Within PET-OMat-S (machine-learned potential), ordered GaSb0.5P0.5 [Pmc2_1] is found to have a mixing enthalpy with respect to P63mc GaP and P63mc GaSb of 45.93 meV atom⁻¹.
Within DFT-PBEsol, Ga4SbP3 [P63mc] is found to have a mixing enthalpy with respect to P63mc GaP and P63mc GaSb of 39.25 meV atom⁻¹.